DFT results

Lu2Au2In (space group P4/mbm) / r2SCAN meta-GGA (remark: not checked against measurements; the lattice has imaginary phonons at 295 K in one or more functionals) / Lu s contribution to the projected density of states at the Fermi level 6 % / Lu-p fraction of the projected DOS at the Fermi energy 3 % / Lu d contribution to the projected density of states at the Fermi level 56 % / Au s contribution to the projected density of states at the Fermi level 2 % / Au-p fraction of the projected DOS at the Fermi energy 8 % / Au d contribution to the projected density of states at the Fermi level 6 %